- MoO₂Cl₂ adsorbed on the silicon-terminated (112) face of tetragonal MoSi₂ already covered with 19.4 molybdenum atoms per square nanometer, supercell area of 1.24 nm²: rev-vdW-DF2 (remark: this method missed its lab check on clean surfaces; the surface itself rearranges; an adsorbed state may be short-lived; it may split as it lands) adsorbate binding energy (negative = attractive) -7.00 eV
- Si(OSiH₃)₃–CH₃ + HF (aqueous Si–C cleavage, low-k organosilicate cluster model), extra explicit H2O: 3, etchant: 1 mol/L, pathway: direct, no adduct: DLPNO-CCSD(T)/CBS//B3LYP-D4 plus ωB97M-V/SMD solvation (remark: this method missed its lab check; the change with temperature is unreliable) base-10 logarithm of the per-bond Eyring rate in s⁻¹ at 80 °C and an etchant concentration of 1 mol L⁻¹ -16.5
- the gas-phase dissociative electron attachment e⁻ + RuH(PF3)2 → RuH(PF3)⁻ + PF3: r2SCAN-D4//ωB97X-D3(BJ) (remark: not checked against measurements; an electronic state is unsure) thermochemical onset at 0 K 0.52 eV
- gas-phase dissociative electron attachment e⁻ + Te(iPr)Cl → Te(iPr) + Cl⁻: CCSD(T)//ωB97X-D3(BJ) (remark: not checked against measurements; a structure keeps a stray imaginary mode) thermochemical onset at 0 K -0.88 eV
- single Mo adatom on Ru(0001) with Ga in a quarter of its top layer: RPBE (remark: the same calculation in r2SCAN+rVV10 missed its lab check on metal adatoms; the added element's arrangement is assumed) Ead, free-atom reference (negative for exothermic adsorption) -4.631 eV
- wet-etch reaction in which aqueous H₃O⁺ hydrolyzes the Si-N bond of SiH₂(NH₂)-NHSiH₃ (a molecular model of polysilazane or H-rich nitride), 3 extra explicit H2O, [etchant] = 1 M, associative pathway: DLPNO-CCSD(T)/CBS//B3LYP-D4 plus ωB97M-V/SMD solvation (remark: this method missed its lab check; no saddle was found, so a constrained structure stands in for it) relative Gibbs energy of TS1 (Si-O formation, 25 °C, separated reactants taken as zero) -2.8 kJ/mol, G_rel of the 4th TS (Si–N bond-breaking step, 25 °C, separated reactants as reference) -22.7 kJ/mol
- amorphous In-Ga-Zn oxide (In:Ga:Zn = 2:1:3), O atom (bonded to 1 Ga and 3 Zn; 2.89 Å from the defect) at an O vacancy holding one H (charge +1; as H on metal; the missing O was bonded to 1 In and 2 Zn; nearest metals Zn at 2.0 Å, Zn at 2.2 Å, In at 2.5 Å, Zn at 3.0 Å and In at 3.1 Å): LAK on r2SCAN geometries (remark: such values missed their lab check; a learned potential made the glass) nuclear quadrupole coupling constant C_Q of ¹⁷O -3.32 MHz
- unmodified cobalt (0001), ordered monolayer of the carboxylic acid C7H6O2 (R-COOH → RCOO* + ½ H2, R = phenyl), coverage 3.81 molecules nm⁻², 2 per surface cell: optB88-vdW on rev-vdW-DF2 geometries (remark: not checked against measurements) energy of reaction per attached molecule starting from the unfunctionalised substrate and the gas (negative if downhill) -1.56 eV
- a-InGaZnO (In:Ga:Zn = 1:4:1), O atom (bonded to 3 Ga; 3.53 Å from the defect) at an O vacancy holding one H (charge -1; as H on metal; the missing O was bonded to 1 In and 2 Ga; nearest metals Ga at 1.4 Å, In at 1.9 Å, Ga at 2.1 Å, In at 3.4 Å and Ga at 3.5 Å): LAK on r2SCAN geometries (remark: such values missed their lab check; a learned potential made the glass; metals trap two of the electrons, and in HSE06 such forms are almost never as stable as charge +1) nuclear quadrupole coupling constant C_Q of ¹⁷O 4.82 MHz
- α-AlF3(01-12) at its fivefold site, reaction Al(py)* + pyridine(g) → Al(py)2* (py = pyridine) at a top Al atom (originally bonded to 5 F), 1.92 nm² cell: HSE06-D3(BJ)//r2SCAN+rVV10 (remark: not checked against measurements; a state may be metastable) ΔE of ligand uptake 0.79 eV
- amorphous Al2O3 with 7.2 OH per nm², reaction O-H* + MoCl5 → O-MoCl4* + HCl at a full inhibitor layer of acetic acid (bound by AcOH + OH* → C2H3O2* + H2O; 5.4 per nm²), 1.11 nm² cell, gas at 10 Pa: transition-state theory on HSE06-D3(BJ)//r2SCAN+rVV10 (remark: not checked against measurements; a higher saddle may lie on the way; a product has no bond to the surface, and might desorb; a surface atom is drawn up, over an unknown barrier; an unconfirmed saddle; one patch of a glass that a learned potential made; other bonds change too; the reference layer relaxed to a lower form; the slab has a lower form; with estimated vibrations) lg(k_rev/s⁻¹), T = 400 °C 3.6
- Mo/Mo₂O₅/Mo sandwich with bcc (110) leads and ~4 Å of melt-quenched Mo₂O₅, minimum-energy sample out of 3 small ones, bottom layer first, close-packed directions ∥: RPBE (remark: the same calculation in r2SCAN missed its lab check; a learned potential made the glass; the film has reacted with the leads) lowest unrelaxed work of separation among the cuts 2.49 J m-2, unrelaxed Wad, lower Mo/Mo₂O₅ 6.71 J m-2, rigid work of separation between the Mo₂O₅ and the upper Mo 5.34 J m-2
- Si–O bond scission by H₃PO₄(aq) in the SiF₃-OB(OH)₂ cluster model of borosilicate glass, 3 extra explicit H2O, [etchant] = 1 M, associative pathway: ωB97M-V/C-PCM//B3LYP-D4 (remark: this method missed its lab check; the change with temperature is unreliable; rough, as its top isn't a saddle) base-10 logarithm of the per-bond Eyring rate in s⁻¹ at 80 °C and an etchant concentration of 1 mol L⁻¹ 6.3, base-10 logarithm of the per-bond Eyring rate in s⁻¹ at 160 °C and an etchant concentration of 1 mol L⁻¹ 5.4
- B₂H₆/hydroxylated m-HfO₂(-111), OH density 2.3 nm⁻² terminal and 2.3 nm⁻² bridging, coverage 0.76 per nm², reacted: 1 of its B on 1 O, 2 of its H on 1 Hf, rearranged, and in the adsorbate 1 B-H bond opened: r2SCAN+rVV10 (remark: not checked against measurements; other products may be lower) reactive adsorption energy relative to the gas-phase molecule (negative = exothermic) -1.28 eV
- gaseous Mo(CO)5(OH2): PBE0-D3(BJ) dipole moment μ 5.75 D, HOMO level -6.41 eV, computed frontier orbital energy gap 4.09 eV, zero-point correction 174.3 kJ/mol, S°(298 K) 513 J/(mol K), strongest IR band position (harmonic) 2060 cm⁻¹
- rutile cell of 8 TiO₂ formula units in which hafnium replaces 1 of the titanium atoms, (001)-oriented film under -2% biaxial strain, space group C2/m: DD-PBE0 on r2SCAN+rVV10 geometries (remark: not checked against measurements) computed band-gap energy 3.22 eV
- SiOCH, modeled as methylated amorphous SiO₂ with 2.8 Si-CH₃ and 1.4 OH per nm², bis(ethylcyclopentadienyl)ruthenium adsorbed on a full inhibitor layer of tris(dimethylamino)(methyl)silane (bound by SiMe(NMe2)3 + H* → SiC5H15N2* + C2H7N; 0.7 per nm²), surface cell area 1.45 nm²: transition-state theory on r2SCAN+rVV10 (remark: not checked against measurements; one patch of a glass that a learned potential made; the slab may have a lower form; with estimated vibrations) kB T² d ln k_des/dT for molecular desorption at 250 °C 0.60 eV, log10 A (s⁻¹), molecular desorption, 250 °C 18.2, log10(k_des/s⁻¹) for molecular desorption at 150 °C 11.1, log10(k_des/s⁻¹) for molecular desorption at 250 °C 12.5
- bare W(110) slab, reaction SiPh(OMe)3 → C9H13O3Si* + H* (by C-H scission; SiPh(OMe)3 = trimethoxy(phenyl)silane), supercell area 1.13 nm², p_gas = 10 Pa: transition-state theory on r2SCAN+rVV10 (remark: this method missed its lab check on sticking probabilities; assumes that the H is carried off; crowded by its periodic images; with estimated vibrations) log₁₀ of the net reaction rate per surface site (s⁻¹) at 150 °C, side reactions ignored 3.2, log₁₀ of the net reaction rate per surface site (s⁻¹) at 250 °C, side reactions ignored 4.2, log₁₀ of the net reaction rate per surface site (s⁻¹) at 350 °C, side reactions ignored 4.2, log₁₀ of the net reaction rate per surface site (s⁻¹) at 450 °C, side reactions ignored 4.1
- gas-phase ion-pair formation e⁻ + P(OMe)2 → P(OMe)⁺ + OCH3⁻ + e⁻: CCSD(T)//ωB97X-D3(BJ) (remark: not checked against measurements) thermochemical onset at 0 K 9.98 eV
- gas-phase reaction TiBr3 → TiBr2 + Br: r2SCAN+rVV10//PBE0-D3(BJ) (remark: not checked against measurements) molar reaction enthalpy at 298 K 388.4 kJ/mol
- bare Cu(111) slab, bis(ethylcyclopentadienyl)ruthenium adsorbed on a full inhibitor layer of benzotriazole (bound by benzotriazole → C6H4N3* + ½ H2; 4.7 per nm²), less one molecule per cell,, surface cell area 1.48 nm²: optB88-vdW//r2SCAN+rVV10 (remark: not checked against measurements) energy of molecular adsorption, with negative values meaning bound -0.78 eV
- amorphous WO3 with 4.1 OH per nm² (a model of tungsten's native oxide), reaction O-H* + MoO2Cl2 → O-MoO2Cl* + HCl, 1.46 nm² cell: ωB97M-V//r2SCAN+rVV10 (remark: not checked against measurements; one patch of a glass that a learned potential made; other bonds change too) final-state energy with products adsorbed, relative to reactants at infinite separation -0.39 eV, energy of the separated products relative to the separated reactants -0.04 eV, by-product desorption energy 0.36 eV
- copper dialuminide (space group I4/mcm), Ti_Al + C_i defect complex, θ phase structure, 96-site supercell, 4.62 Å apart, sharing 1 host neighbour, C beside 4 Al: r2SCAN shortest C-Al interatomic distance 1.94 Å
- ordered In₀.₇₅Al₀.₂₅As (space group P-43m), antimony substitutional on aluminum (Sb(Al)), chemically ordered alloy: G0W0 from r2SCAN + r2SCAN+rVV10 relaxation energies (remark: spin-orbit coupling matters here, and is left out; not converged with the cell's size; not checked against measurements) (2+/1+) level relative to the valence band maximum 0.72 eV, (1+/0) level relative to the valence band maximum 1.02 eV
- Ti adatom on freestanding monolayer 1T-HfS₂: rev-vdW-DF2 (remark: a further charge may be stable) ground-state charge for electron chemical potential at midgap 1 e
- polar orthorhombic (Pca21) ZrO2 with Lu on 6.25% of the cation sites and compensating vacancies on 1.56% of the O sites, (111) film at +2% biaxial strain, one quasi-random Zr30Lu2O63 cell: HSE06 on r2SCAN+rVV10 geometries (remark: not checked against measurements) computed band-gap energy (counting any defect levels) 4.93 eV
- H at an interstitial site in amorphous In-Ga-Zn oxide (In:Ga:Zn = 1:1:2 at. ratio), 162-atom model no. 8: r2SCAN + transition-state theory (remark: a learned potential made the glass; the activation energy is too high, to judge by measurements) activation energy of diffusion for the defect in the +1 charge state, 100–400 °C 1.07 eV, base-10 logarithm of the diffusivity prefactor D0 in cm²/s in the +1 charge state, 100–400 °C -1.8
- a free-standing (001) film of 6 cation layers cut from tetragonal (P42/nmc) Hf0.5Zr0.5O2, indexed on a 3.6 × 3.6 × 5.2 Å cell, Hf and Zr in alternate planes, with 2 NH3 taken up on each face per 26 Å² cell: r2SCAN+rVV10 (remark: not checked against measurements; it may have no barrier to the lower form; only metastable) mean metal–ligand bond distance ⟨d⟩ in metal layer 1 numbered from the surface and averaged over the two faces 2.105 Å, mean metal–ligand bond distance ⟨d⟩ in metal layer 2 numbered from the surface and averaged over the two faces 2.126 Å, mean metal–ligand bond distance ⟨d⟩ in metal layer 3 numbered from the surface and averaged over the two faces 2.137 Å
- reaction chain-C6* → CCCCC* + C* on Al/Rh-terminated RhAl(110), chain-C6: a chain of bare carbon atoms: harmonic transition-state theory on r2SCAN+rVV10//rev-vdW-DF2 (remark: the same calculation in rev-vdW-DF2 missed its lab check on barriers) log10 kf(200 °C) in s⁻¹ -15.0, log10 kf(300 °C) in s⁻¹ -10.2, log10 kf(400 °C) in s⁻¹ -6.9, log10 of the reverse rate constant in s⁻¹ at 300 °C, per site at unit coverages 1.8
- F substituting for one Co atom at a depth of 2.1 Å in Al/Co-terminated CoAl(110), off-site relaxation of F: r2SCAN+rVV10 on rescaled rev-vdW-DF2 geometries (remark: the same calculation in rev-vdW-DF2 missed its lab check on pure metals; the slab may have a lower magnetic state; metastable, as the impurity lies over 1 eV lower away from the site) formation energy of substitutional F on the Co site, with μ_F from gas-phase HF − ½ H₂ and μ_Co from ferromagnetic bulk Co 2.02 eV, E_segr from a like site at 4.1 Å depth to this site (negative if exothermic) -0.58 eV
- magnesium monoxide (space group Fm-3m), boron substitutional on magnesium (B(Mg)), ground-state configuration in each charge state: HSE06 (remark: the supercell may bias an open shell's anisotropy; not checked against measurements) CTL (0/-1) referenced to the valence band edge, cell volume changed hydrostatically by -1.5% 6.361 eV, CTL (0/-1) referenced to the valence band edge, cell volume changed hydrostatically by +1.5% 6.104 eV, defect level (0/-1) above Ev with -2% biaxial strain in the (001) plane, in the energetically preferred orientation 6.330 eV, defect level (0/-1) above Ev with +2% biaxial strain in the (001) plane, in the energetically preferred orientation 5.792 eV, defect level E(0/-1) − Ev in the most stable orientation, uniaxially stressed along [110] to -1% strain 6.261 eV, defect level E(0/-1) − Ev in the most stable orientation, uniaxially stressed along [110] to +1% strain 6.113 eV
- wurtzite aluminium nitride, silicon substitutional on aluminum neighboring the nitrogen vacancy (Si(Al)–V(N)), charge 0, atom: Si with 3 N at 1.82 to 1.85 Å, part of the defect: r2SCAN (remark: the vacancy's electrons may be shared out unevenly) ground-state Bader charge of Si 1.62 e